compound & symmetry & theory & site magnetic moment (max.) [Bohr magnetons] & magnetization [T] & energy of the lowest non-ferromagnetic order relative to the ferromagnetic state [meV per magnetic atom] \\
\hline
manganese(III) arsenate & No. 15 & r²SCAN+U+rVV10 & 3.32 & 0.67 & 3 \\